Calculations on the reaction Cu(acac)2 → Cu(acac)* + acac* (dissociative adsorption) on adsorbate-free Ir(111) (1.02 nm² surface cell) with r2SCAN+rVV10 (remark: crowded by its periodic images; the saddle covers only a later part of the step) yield a TS bond length of the shorter of the two Cu–O bonds that are cleaved of 2.31 Å, a R(Cu-O) in the transition-state geometry, longer of the two bonds broken of 3.58 Å and a lower bound on the imaginary frequency of the transition state of 73 cm-1.